Calculated properties

[r²SCAN+rVV10] rhombohedral Bi2Te3 [R-3m], Cd on Bi's site: Bader charge of the Cd atom (defect charge -1) = 0.64 e